Calculated properties

Pd$_9$In$_2$Bi in P4/mmm was studied in r2SCAN, where its formation energy from the elements equals -0.41 eV per atom. Within r2SCAN+U, Na$_2$Mn(CO$_3$)$_2$ in R$\bar{3}$ is found to have an energy offset ΔE to the next same-spin valence band of 0.07 eV. Within r2SCAN+rVV10, Ba2MnS3 in Pnma is found to have an electron effective mass of 0.63 m_e. HfCoAl in P$\bar{6}$2m was studied in r2SCAN, where its worst-axis ρ$_{0λ}$ equals 27.1 ×10⁻¹⁶ Ω m² and its current spin polarization equals 10 %.